At the PBEsol on r2SCAN+rVV10 geometries level, a Pca2_1 HfO2 (010) slab in vacuum (4 cation layers) (polar along c, each face carrying 2 H2O per 26 Å² surface cell) (remark: not checked against measurements) shows a relative energy (references: bulk monoclinic P21/c and free H2O, 0 K) of -22.2 meV per cation and a polymorph energy of the bulk from which the slab was cut, measured from the monoclinic (P21/c) bulk of 60.0 meV per cation.
At the PBEsol on r2SCAN+rVV10 geometries level, a free-standing (-111) slab of monoclinic (P21/c) ZrO2 with 5 cation layers (2 H2O(ads) per side per cell, cell area 44 Å²) (remark: not checked against measurements) shows a relative energy (references: bulk monoclinic P21/c and free H2O, 0 K) of 46.6 meV per cation.
According to PBEsol on r2SCAN+rVV10 geometries, a t-Hf0.5Zr0.5O2 (112) slab in vacuum (P42/nmc, 8 cation layers) (Miller indices referred to a 3.6 × 3.6 × 5.2 Å cell, alternating Hf and Zr planes, 1 H2O adsorbed per 37 Å² cell on each surface) (remark: not checked against measurements; it may have no barrier to the lower form; only metastable) has a relative energy (references: bulk monoclinic P21/c and free H2O, 0 K) of 283.5 meV per cation.